DFT results

When ZrSiSe (P4/nmm) is calculated with DFT-PBEsol, the resistivity at 300 K is 21.1 μΩ cm.
When TiHfZn2N4 (Pmn21) is calculated with DFT-HSE06, the calculated band gap is 3.81 eV.